Calculated properties

With r2SCAN, we obtain for orthorhombic barium zinc oxysulfide (100) in Pca2$_{1}$, No. 29 (t$_{film}$ = 9.4 Å) a surface energy of 0.43 J/m².
With LDA, we obtain for tetragonal magnesium acetylide (100) in P4$_{2}$/mnm, No. 136 (t$_{film}$ = 11.8 Å) (remark: doubtful: it includes the strain energy of another functional's geometry) a surface energy of 1.37 J/m².
With N12, we obtain for tetragonal Y$_{2}$CoAl$_{4}$Ge$_{2}$ (101) in I4/mmm, No. 139 (t$_{film}$ = 8.0 Å) a surface energy of 1.71 J/m².
Calculations on hexagonal Mo$_{3}$Ru$_{2}$Ni (11$\bar{2}$0) in P$\bar{6}$m2, No. 187 (t$_{film}$ = 5.4 Å) with LDA (remark: doubtful: it includes the strain energy of another functional's geometry) yield a surface energy of 3.15 J/m².